First-principles data

[HSE06 on a learned potential's paths] Y6WO12 (R-3), O migration by the vacancy mechanism, charge: -2, path: the easiest: E_mig = 1.05 eV
[HSE] InP, interstitial vanadium diffusion, +2 charge state, unpaired electrons: 3: migration barrier in all three dimensions = 0.95 eV
[HSE] rutile GeO₂, Y–vacancy pair moving on the Ge sublattice, -5 charge state (remark: The guest and the vacancy have formal charges of one sign, so they may repel, and be kept together only by the definition): migration energy for two-dimensional diffusion in the (1 1 0) plane = 2.63 eV, maximum saddle-point energy of jumps in which the solute moves = 2.38 eV
[RPA+ on r2SCAN's orbitals] ZnTe, As migration by the interstitial mechanism, zinc-blende, charge +1 (remark: r2SCAN's gap at that k-point is only 0.30 eV in one structure, and the RPA is unsure at small gaps; this method missed its lab check): migration energy for three-dimensional diffusion = 0.81 eV
[HSE06 on a learned potential's paths] tetragonal Ba₅Sb₃F (I4/mcm, No. 140), Baᵢ migration, ion charge: 2, path: the easiest: E_mig = 0.18 eV
[r²SCAN] ordered zinc-blende InGaAs₂, Bᵢ migration, +1 charge state: migration energy for two-dimensional diffusion in the (0 0 1) plane = 1.01 eV, three-dimensional diffusion barrier (upper limit) = 1.48 eV
[r²SCAN] Sc2O3 (Ia-3), Hf migration by the interstitial mechanism, bixbyite, charge +4 (remark: In r2SCAN another form that isn't compact lies up to 0.1 eV below the one that the barrier counts from): migration barrier in all three dimensions = 2.87 eV
[r2SCAN+rVV10 on a learned potential's paths] rhombohedral Sb₂Te₃, Sb vacancy diffusion, ion charge: 3, path: the easiest: E_mig = 1.25 eV
[r2SCAN on a learned potential's paths] rhombohedral Zr₃O (R3̄c, No. 167), O vacancy diffusion, path: the easiest: E_mig = 2.08 eV
[HSE] Y2O3 (Ia-3), Ga migration by the interstitial mechanism, bixbyite, charge +3: migration barrier in all three dimensions = 1.50 eV
[r2SCAN on a learned potential's paths] monoclinic Ti₂S₃ (Cc, No. 9), S vacancy diffusion, path: the easiest: E_mig = 1.83 eV
[r2SCAN on a learned potential's paths] La4C5 (Pbam), La migration by the interstitial mechanism, path: the easiest: E_mig = 1.06 eV